DFT results

Q: What does r2SCAN give for hexagonal Mn-Al-Sn compound MnAl₆Sn₂ (#189)?
A: The net magnetization is 0.08 Bohr magnetons per atom.

Task: estimate the r2SCAN result for cubic indium manganese zinc fluoride In₂MnZnF₆ (#225) (uniaxially strained by -2% along [110]).
Answer: net magnetization 0.50 Bohr magnetons per atom

Q: What does mBEEF give for trigonal Mn-Fe-Al compound Mn₂Fe₃Al₄ (#164) (pressure: 4 GPa) (remark: doubtful: the cells may be in different spin or electronic states, so their differences needn't come from the stated change)?
A: The net magnetization is 1.00 Bohr magnetons per atom.

Task: estimate the HSE06 result for monoclinic Co-Pd-Pt-Ni compound Co₂PdPtNi₈ (#12).
Answer: net magnetization 1.02 Bohr magnetons per atom